Calculated properties

compound  space group  system  theory  remark  energy relative to the parallel start [meV per Ni atom]
monoclinic copper nickel oxide CuNiO₂  C2/m  spiral order, spins rotating in 120° steps  LDA+U  doubtful  52.18